1. Sc$_{4}$SbTe$_{4}$ (No. 12): r2SCAN+rVV10 magnetic moment 0.00 μB/atom
2. In$_{4}$Ni$_{2}$Mn (No. 123): r²SCAN largest atomic moment 3.78 μB, magnetisation 0.00 T, size of the spin polarisation at Fermi level 0.00 %, lead of parallel spins over the best other order -16 meV per magnetic atom
3. SnGe4O9 (C2): MPB, on r2SCAN with the gap of HSE06 least pitch of two waveguides at 532 nm 1031 nm
4. awaruite (Ni$_{3}$Fe): Meep, on r2SCAN wire-grid extinction ratio at 365 nm 28.2 dB, wire-grid transmittance at 365 nm 73 %
5. SrCrO4 (P21/c): DD-r2SCANH with spin-orbit coupling excess of the least direct gap over the band gap by DD-r2SCANH 0.03 eV
6. Cu$_{4}$CsSe$_{3}$ (No. 123): r²SCAN shear modulus 16 GPa, Young's modulus 44 GPa
7. (0001) Rh$_{3}$W surface (No. 194): r²SCAN surface energy 2.60 J/m2
8. Y2MgS3 (P-3m1): r²SCAN bulk modulus 88 GPa